DFT results

Formula; Symmetry; Theory; Remark; ω_max(Γ) [cm⁻¹]
AuCu2Sn; Cmcm; PET-OMAD-S (machine-learned potential); without LO-TO splitting; 186
Bi₄Ni₃; C2/m, No. 12; SevenNet-l3i5 (machine-learned potential); without LO-TO splitting; 152
Ti2PtNiSi2; Pmc21; PET-OMat-S+D3(BJ) (machine-learned potential); without LO-TO splitting; 436
TiTaNbC3; Imm2; MACE-MPA-0 (machine-learned potential); without LO-TO splitting; 660
Si₃GeSn₂; Imm2, No. 44; PET-OMAD-S (machine-learned potential); without LO-TO splitting; 433
SnSi₂CGe₂; P3m1, No. 156; PET-MAD-S 1.6 (machine-learned potential); without LO-TO splitting; 742
AuCoMoTi; P4mm, No. 99; SevenNet-l3i5 (machine-learned potential); without LO-TO splitting; 265
MoW₂Si₆; C222, No. 21; PET-OMAD-S (machine-learned potential); without LO-TO splitting; 410
ScSbSe₂Te; R3m, No. 160; PBE+D3(BJ); without LO-TO splitting; 255
Pt4Tl2Bi3I3; Cm; PET-MAD-S 1.6+D3(BJ) (machine-learned potential); without LO-TO splitting; 154
PdCo₆; C2/m, No. 12; MEAM (force field); without LO-TO splitting; 359
PZT 50/50 (Pb₂ZrTiO₆); Amm2, No. 38; SevenNet-l3i5 (machine-learned potential); without LO-TO splitting; 776
Al₂CuAg₂; Immm, No. 71; EAM (force field); "doubtful: it relaxed to a cell whose proportions differ from the given one's by over 8%; without LO-TO splitting"; 275
Fe2CoPd; P4/mmm; DFT-PBE; without LO-TO splitting; 249
ordered Ta₀.₅Nb₀.₅N; Imm2, No. 44; MACE-MPA-0 (machine-learned potential); without LO-TO splitting; 557
MoWGeSi₃; Amm2, No. 38; PET-OMat-S (machine-learned potential); without LO-TO splitting; 398
Ca₄PSbO; I4mm, No. 107; DFT-PBEsol; without LO-TO splitting; 397
Zn₂CdMgO₄; P3m1, No. 156; MACE-MPA-0 (machine-learned potential); without LO-TO splitting; 552
ordered MgSe₀.₇₅Te₀.₂₅; Cm, No. 8; DFT-PBEsol; without LO-TO splitting; 301
InGaSe3; R3m; PBE+D3(BJ); without LO-TO splitting; 285
Mg2CdZnO4; P3m1; DFT-PBEsol; without LO-TO splitting; 614
In2GaTe2Se; P3m1; SevenNet-l3i5 (machine-learned potential); without LO-TO splitting; 123
Ga2AlP2As; P3m1; DFT-PBE; without LO-TO splitting; 419
NiPdSi₂; Pmmn, No. 59; DFT-PBEsol; without LO-TO splitting; 418
VPtNi; Imm2; PET-OMat-S (machine-learned potential); without LO-TO splitting; 240
Al₄CuAu; I422, No. 97; PET-OMAD-S (machine-learned potential); without LO-TO splitting; 298
GeSSe; P3m1, No. 156; PET-OMat-S+D3(BJ) (machine-learned potential); without LO-TO splitting; 348
CrGeTe₂; Pnnm, No. 58; PET-OMat-S (machine-learned potential); without LO-TO splitting; 181
PdCoFe; I4mm, No. 107; DFT-PBEsol; without LO-TO splitting; 241
ordered Mg₀.₈Zn₀.₂O; C2/m, No. 12; DFT-PBEsol; without LO-TO splitting; 578
VNbC; P3m1, No. 156; SevenNet-l3i5 (machine-learned potential); without LO-TO splitting; 612
TiHfCN; P4/mmm; DFT-PBE; without LO-TO splitting; 594